Calculated properties

cubic Cu1 Mo1 Nb1 Zr1 (F4̄3m); hybrid DFT (HSE06); bulk modulus 169 GPa